Calculated properties

compound, symmetry, system, method, remark, result
ZnTe, F-43m, "Sn on Zn's site, net spin 1 μB at charge +1 and 0 μB at charge 0", r2SCAN, such values missed their lab check, "relaxation energy (charge +1, from the geometry of charge 0) 0.23 eV; Huang Rhys factor (charge +1, from the geometry of charge 0) 17; effective phonon energy (charge +1, along the +1/0 configuration coordinate) 13 meV; relaxation energy (charge 0, from the geometry of charge +1) 0.25 eV; Huang Rhys factor (charge 0, from the geometry of charge +1) 18; effective phonon energy (charge 0, along the +1/0 configuration coordinate) 13 meV"
non-crystalline In–Ga–Zn oxide with [In]:[Ga]:[Zn] = 4:1:1, -, "In atom (bonded to 6 O; to 5 O without the defect; 3.92 Å from the defect) at an O vacancy (charge 0; the missing O was bonded to 4 In; nearest metals In at 1.9 Å, In at 2.2 Å, In at 2.3 Å, In at 2.7 Å and In at 3.9 Å)", r2SCAN, not checked against measurements; a learned potential made the glass; with the core hole its sign may differ, initial-state In 1s binding-energy shift (relative to its element's mean in the defect-free film) 0.10 eV; initial-state In 1s binding-energy shift (relative to the same atom without the defect) 0.00 eV
M-phase (P21/c) Hf0.5Zr0.5O2 (-111) film with 5 layers of metal ions and vacuum on both sides, -, "Hf and Zr occupying alternate planes, -3% equibiaxial strain, adsorbate-free", PBEsol on r²SCAN+rVV10 geometries, not checked against measurements, magnitude of the difference between its faces' vacuum levels 0.11 eV
aqueous oxidation of the Si-B bond of SiH2(OH)-BH3⁻ (a cluster model of boron-doped silicon) by H2O2 with NH3, -, "1 mol dm⁻³ preassociated etchant, 3 further water molecules treated explicitly, oxidation in one elementary step", r²SCAN-D4/SMD//B3LYP-D4, this method missed its lab check, "Gibbs energy barrier at 25 °C (largest rise from the reactants or any minimum reached first) 62.2 kJ/mol; log10 of the Eyring rate per bond in s⁻¹ (25 °C, 1 mol/L of preassociated etchant) 1.9"
HCOOH(ads) → HCOO(ads) + H(ads) on Mo(321) at a Br precoverage of 6.3 nm⁻², -, cell cross-section 1.11 nm^2, RPBE//rev-vdW-DF2, any barrier to entering the layer is left out, energy of the transition state relative to the gas-phase reactant 0.45 eV
fluorine diffusing through bulk copper, -, -, RPBE, the same calculation in r2SCAN missed its lab check, migration barrier of the pair of substitutional F and a vacancy on Cu sites 0.91 eV; migration barrier of the interstitial F 0.16 eV
α-cristobalite SiO2(101) with 4.9 single silanols per nm², -, "reaction O-Co(iPr-amd)* + H2O → O-Co(OH)* + HiPr-amd (co-reactant's ligand exchange; following O-H* + Co(iPr-amd)2 → O-Co(iPr-amd)* + HiPr-amd; the grafted Co is bonded to one O and one OH of the surface; iPr-amd = N,N'-diisopropylacetamidinato), 1.63 nm² cell", transition-state theory on rev-vdW-DF2//r²SCAN+rVV10, r2SCAN+rVV10 missed its lab check on barriers; a lower path may exist; the products lie above the transition state; the reference surface isn't in its lowest form; the reference surface relaxed to a lower form, "log10 of the rate constant of crossing the barrier in s⁻¹ (from the adsorbed state, 100 °C) 9.8; log10 of the rate constant of crossing the barrier in s⁻¹ (from the adsorbed state, 200 °C) 10.4; log10 of the rate constant of crossing the barrier in s⁻¹ (from the adsorbed state, 300 °C) 10.9; log10 of the rate constant of crossing the barrier in s⁻¹ (from the adsorbed state, 400 °C) 11.1"
wurtzite GaN, P63mc, "Mg on Ga's site next to Mn on Ga's site, charge +1, spin 1, about Cs symmetry, nucleus: Ga with 4 N at 1.92 to 2.03 Å, 3.2 Å from the atom with the most spin, mean of 2 alike", PBEsol on HSE06 geometries, -, quadrupole coupling eQVzz/h of ⁶⁹Ga 23.6 MHz; net spin on the atom (in its Voronoi cell) 0.010 electrons
"In-substituted cubic ZnS (F-43m) ([In] = 8.0×10²⁰ cm⁻³, 3.12% of Zn sites)", -, "regularly spaced neutral dopants, constrained to the pristine r2SCAN cell", r2SCAN, not checked against measurements, mean linear lattice strain if the cell were freed 0.494 %; linear lattice strain per dopant density 6.19 Å³; calculated change in the band gap from the dopants' lattice strain alone -0.069 eV
amorphous phase of HfAl2O5, -, "reaction Hf-O + HBr → Hf-Br + H-O of one molecule with one Hf-O bond, at a 2.07 Å Hf–O bond taken as representative, attacked Hf coordinated to 7 O, leaving O to 1 Al and 2 Hf at angles of 109° and 114° to the bond, FS", r²SCAN+rVV10, a learned potential made the glass; other bonds change too; the molecule splits at another bond first; the attacked bond doesn't fully break, Bader charge of the attacked Hf 2.61 e; Bader charge of the leaving O -1.43 e; Bader charge of the molecule's Br -0.62 e; Bader charge of the transferred H 0.66 e
non-crystalline In–Ga–Zn oxide with [In]:[Ga]:[Zn] = 1:1:2, -, "O atom (bonded to 1 Ga and 3 Zn; 3.35 Å from the defect) at interstitial H (charge +1; as a hydroxyl; nearest metals Zn at 2.4 Å, Zn at 2.6 Å, Ga at 2.6 Å, In at 2.8 Å and Ga at 2.8 Å)", LAK on r²SCAN geometries, such values missed their lab check; a learned potential made the glass, quadrupole coupling C_Q of ¹⁷O -2.75 MHz
wurtzite AlN with Hf on 6.25% of the cation sites and compensating vacancies on 2.08% of the cation sites, -, "(0001) film at -2% biaxial strain, one quasi-random Al44Hf3N48 cell, lowest unconstrained path found for polarization reversal in 48 formula units", HSE06 on r²SCAN+rVV10 geometries, not checked against measurements, switching barrier 79.5 meV per formula unit
bare ruthenium (0001) substrate, -, "band of the antisymmetric Si-C stretch of CH3 bonded to Ru and Si (one mode per cell) at the reacting site after the step SiHMe3 → SiMe3* + H*, supercell cross-section 1.0 nm²", PBEsol, the product may have lower forms, mean length of the stretching bonds 1.930 Å
clean bixbyite In2O3(111) surface, -, "S atom (in SH; bonded to H, and to 2 In of the surface) of reacted H2S (split into SH (on In) and H (on O)), adsorbed at a surface density of 0.56 × 10¹⁴ per cm²", r²SCAN ΔSCF on r²SCAN+rVV10 geometries, "its lab check passed, but had no case like this; other products may be lower", "core-level S 2p3/2 binding energy (from the vacuum level of the adsorbate-free surface, calibrated to one measured line) 167.36 eV"
bare rutile GeO2(110), -, "ordered monolayer of the phosphonic acid C12H27O3P (R-PO(OH)2 → RPO3H* + H*, R = dodecyl, H* on a surface anion), 3.74 molecules per nm², 2 per cell", rev-vdW-DF2, this kind of calculation missed its lab check; sensitive to the slab's thickness; such tilts were far too large, mean tilt of the tails from the surface normal 49.5 degrees
HF attack on a Si(OH)3-Ge(GeH3)3 cluster representing SiGe with Si–Ge bond rupture in aqueous medium, -, "3 extra explicit H2O, [etchant] = 1 M, associative pathway", B3LYP-D4/C-PCM, this method missed its lab check; ωB97M-V's barriers for Ge and SiGe are far above those from measured etch rates, Gibbs energy rise at 25 °C (between the two points that set ωB97M-V's barrier) 60.3 kJ/mol
anatase TiO2, -, "Al-Y pair (Al_{Ti}–Y_{Ti}), charge -1, spin 1/2, about Cs symmetry, nucleus: Al with 6 O at 1.85 to 2.03 Å, part of the defect, 2.03 Å from the atom with the most spin", DD-PBE0 on HSE06 geometries, this charge is never the stable one; the isotropic part lacks core polarization, isotropic ²⁷Al hyperfine coupling a -13.0 MHz; axial ²⁷Al hyperfine coupling b (A∥ = a + 2b) 0.97 MHz
(001) silicon with Hf0.5Zr0.5O2 over an interlayer of SiO2, -, Si atom (bonded to 4 O at 1.59 to 1.62 Å; 3.5 Å from the defect's centre; 1.7 Å into the amorphous SiO2 from the SiO2/Hf0.5Zr0.5O2 interface nearest the channel's lower face) at an O vacancy (charge +2; 0.9 Å into the amorphous Hf0.5Zr0.5O2 from the SiO2/Hf0.5Zr0.5O2 interface nearest the channel's lower face) in a stack, r²SCAN ΔSCF on HSE06 geometries, atoms' shifts narrowly missed their lab check; one small model of the interface; includes a wider rearrangement of the stack; atoms move off their sites; the frozen core made Si's shifts 12% too large in test molecules; includes this model's interface dipole, core-level Si 2p binding-energy shift (relative to the mean line inside the Si without the defect) 3.74 eV
Ir atom inserted into amorphous InGaZnO4, -, "charge state +3, E_F at midgap, averaged over the lowest-energy site of each cell", r²SCAN+rVV10 on r²SCAN geometries, not checked against measurements; a learned potential made the glass; charge or spin leaves the guest in some cells, solution energy (against bulk Ir) 0.27 eV; solution energy (against a free Ir atom) -7.31 eV
"loss of H from Rh(CH2CHCH2)(CO)2* giving Rh(CH2CHCH)(CO)2* + H* on Si-terminated MnP-type RhSi(011), axes b < a < c, pre-dosed with 12.6 Si per nm²", -, cell cross-section 1.58 nm^2, harmonic transition-state theory on RPBE//rev-vdW-DF2, "the surface itself rearranges; the search may have missed a lower arrangement of the layer; may be too fast, as any rise to the separated fragments isn't counted", log10 of the reaction probability per collision from the gas (300 °C) -11.4
single Mn adatom at a triangular-microfacet step edge (B step) on the (111) face of Rh, -, -, transition-state theory on PBEsol, the same calculation in r2SCAN+rVV10 missed its lab check on barriers, rate per path of hopping along the step's foot (25 °C) 800000 s⁻¹; rate per path of hopping along the step's foot (100 °C) 1.6e+07 s⁻¹; rate per path of hopping along the step's foot (250 °C) 4.8e+08 s⁻¹; rate per path of hopping along the step's foot (400 °C) 3.2e+09 s⁻¹
F diffusion into the W(100) surface, -, "1.2 F nm⁻², initial state: lowest-energy site ≤ 2.15 Å deep, final state: lowest-energy site 2.15–4.3 Å deep", RPBE on rescaled rev-vdW-DF2 geometries, not checked against measurements, overall barrier (without zero-point energy) 0.82 eV
adsorbate-free Ni(111) surface, -, "ordered monolayer of the thiol C6HF5S (R-SH → RS* + ½ H2, R = pentafluorophenyl), 3.85 molecules/nm², 2 per cell", rev-vdW-DF2, -, mean number of bonds to the surface 3 per molecule; mean bond length from the molecule's S to the surface's Ni 2.16 Å
vacuum-separated HfO2 (001) slab containing 6 cation planes and constructed from the tetragonal structure (space group P42/nmc), -, "hkl in the 3.6 × 3.6 × 5.2 Å cell setting, 4 H2O/25 Å² adsorbed on each face", HSE06 on r²SCAN+rVV10 geometries, the same calculation in r2SCAN+rVV10 missed its lab check; it may have no barrier to the lower form; only metastable, "surface energy (mean of both faces, relative to the crystal and free H2O at 0 K) -0.47 J/m2"
splitting of surface-bound Si3H8 into adsorbed SiH3SiH2SiH2 and one hydrogen adatom on the silicon-terminated (112) face of tetragonal WSi2 precovered with 12.9 oxygen atoms per square nanometer, -, cell cross-section 1.24 nm^2, RPBE//rev-vdW-DF2, the surface itself rearranges; may include a further rebuilding of the surface; it binds differently on the clean surface, "energy of the transition state less that on the clean surface, both relative to the gas 1.05 eV"
protolytic ligand substitution of PtF6(g) with (CH3)3CNH2(g) that produces Pt((CH3)3CNH)F5(g) and releases HF(g), -, -, ωB97X-D3(BJ), "a species has a lower, rearranged form; a species is a high-lying triplet, not what would really form", Pt-N distance (new bond in the first product) 1.99 Å; Pt-N Mayer bond order (new bond in the first product) 0.73; Hirshfeld charge on the Pt in the first product 0.89 e
monoclinic HfO2(010) between Pt(111) electrodes, -, O atom (bonded to 3 Hf at 1.99 to 2.16 Å; 2.7 Å from the defect's centre; 4.4 Å into the monoclinic HfO2(010) from the electrode's outer plane) at H on O's site (1.7 Å into the monoclinic HfO2(010) from the electrode's outer plane) in a stack, r²SCAN ΔSCF, atoms' shifts narrowly missed their lab check; one small model of the interface; the oxide's binding energies are probably too high, "core-level O 1s binding energy (from the Fermi level, calibrated to one measured line) 530.22 eV"
cubic diamond (C), -, "Al-Mg pair (Al_{C}–Mg_{C}), charge +1, spin 1, about C3v symmetry, nucleus: C with 3 C at 1.49 to 1.51 Å and 1 Mg at 1.99 Å, with the most spin, mean of 3 alike", HSE06, -, isotropic ¹³C hyperfine coupling a 53.6 MHz; axial ¹³C hyperfine coupling b (A∥ = a + 2b) 25.5 MHz; net spin on the atom (in its Voronoi cell) 0.435 electrons; net s spin on the atom (in its PAW sphere) 0.024 electrons; net p spin on the atom (in its PAW sphere) 0.276 electrons
molybdenum sulfide MoS2, -, "PKA on the Mo sublattice, 2H, bonded to 6 S, 150 atoms at 0 K, r2SCAN+rVV10 lattice, kick [-1 0.52 0.48 0.11], 36° off bond, 0.9 Å impact parameter with the Mo atom 3.0 Å ahead, one run after a 32.6 eV kick", RPBE on r²SCAN geometries, not checked against measurements, potential energy over the perfect crystal's (at the trajectory's highest frame) 23.49 eV
a-InGaO (In:Ga = 1:5), -, "O atom (bonded to 3 Ga; 2.63 Å from the defect) at interstitial H (charge -1; as H on metal; nearest metals Ga at 1.6 Å, Ga at 2.1 Å, In at 2.9 Å, Ga at 3.0 Å and Ga at 3.0 Å)", HSE06 on r²SCAN geometries, such values missed their lab check; a learned potential made the glass; usually not the lowest form at this charge, quadrupole coupling C_Q of ¹⁷O 5.77 MHz
gas-phase formation of AlBrF2 and HF from AlF3 and HBr by protonolysis, -, -, r²SCAN-D4//ωB97X-D3(BJ), -, reaction enthalpy at 298 K 27.1 kJ/mol
amorphous Ga-Zn oxide (Ga:Zn = 1:5), -, "H atom (neighbours Zn at 1.62 Å (which has 3 O), Zn at 1.71 Å (3 O); nearest O at 2.53 and 2.73 Å) at interstitial H (charge -1; as H on metal; nearest metals Zn at 1.6 Å, Zn at 1.7 Å, Zn at 2.5 Å, Zn at 3.0 Å and Ga at 3.0 Å)", HSE06 on r²SCAN geometries, "such values missed their lab check, which had only other elements; a learned potential made the glass; usually not the lowest form at this charge; includes a lasting rearrangement of the glass", quadrupole coupling C_Q of ²H 0.062 MHz; field-gradient asymmetry η 0.51